DFT results

SrRhZn3 (C2/m)
functional: DFT-r2SCAN
real part of the relative permittivity at 633 nm: -6.8
imaginary part of the relative permittivity at 633 nm: 12